Computed values

DFT (r2SCAN) gives Co<sub>7</sub>Ga in Fm-3m (remark: without LO-TO splitting) a highest zone-center phonon frequency of 303 cm-1.
DFT-PBEsol predicts that PtAu<sub>2</sub>In in P4/mmm (remark: without LO-TO splitting) has a highest zone-center phonon frequency of 159 cm-1.
MS0 gives TaTi<sub>2</sub>Al<sub>4</sub> in I4/mmm a volume of 16.3 Å³/atom.
hybrid DFT (HSE06) gives HfRuTi2N2 in Pm a formation energy of -1.04 eV/atom.